Simulation summary

gas-phase ion-pair formation e⁻ + Hf(CF3)(OMe)3 → Hf(CF3)(OMe)2⁺ (rearranged) + OCH3⁻ + e⁻; B2GP-PLYP-D3(BJ)//ωB97X-D3(BJ) (remark: not checked against measurements); 0 K thermochemical threshold energy 8.73 eV